Computed values

Ta5V5Si6 [Amm2] was studied in DFT (r2SCAN), where its total spin magnetization with SOC equals 1.62 μB per formula unit.

AgAl6 [R-3m] was studied in DFT (r2SCAN) (remark: metallic, and in good metals electrons carry most of the heat), where its ratio of bulk to shear moduli (K/G) equals 2.32, its P-wave velocity VP equals 6.18 km/s, its S-wave velocity VS equals 3.23 km/s, its average elastic wave velocity vm equals 3.62 km/s, its Debye temperature TD equals 426 K and its minimal lattice thermal conductivity (k_min) equals 1.1 W/(m K).

Within DFT (r2SCAN), Sr2NiPd4Ga3 [P-4m2] is found to have a mean Bader atomic volume of strontium of 18.1 Å3, a mean Bader atomic volume of nickel of 15.8 Å3, a mean Bader atomic volume of palladium of 22.6 Å3 and a mean Bader atomic volume of gallium of 16.8 Å3.

Pu3O4Te [P4/mmm] was studied in DFT (r2SCAN), where its volume equals 17.6 Å³ per atom.